Computed values

PET-OMat-S (machine-learned potential) run on Ru2Al3 in I4/mmm, (001) slab, 7.1 Å film finished: surface energy = 1.21 J/m2
PBE run on SnGe2Te3 in Cm, (010) slab, 8.6 Å film finished: surface energy = 0.21 J/m2
PBEsol run on ordered Ge0.5Si0.5O2 in P2_12_12, (010) slab, 4.7 Å film (remark: doubtful: it includes the strain energy of another functional's geometry) finished: surface energy = 0.64 J/m2
PBEsol run on RuNiAl2 in P4/mmm, (110) slab, 10.5 Å film finished: surface energy = 2.21 J/m2
MACE-MPA-0 (machine-learned potential) run on ordered Ga0.8Al0.2As in Cm, (010) slab, 6.1 Å film finished: surface energy = 0.60 J/m2
LDA run on Ag2F in P-3m1, (10-10) surface, 12.5 Å film finished: surface energy = 0.92 J/m2
PET-OMAD-S (machine-learned potential) run on monoclinic dicopper tin trisulfide, (010) slab, 11.4 Å film finished: surface energy = 0.45 J/m2
r²SCAN run on In4GaP5 in R3m, (11-20) surface, 4.2 Å film (remark: doubtful: it includes the strain energy of another functional's geometry) finished: surface energy = 0.57 J/m2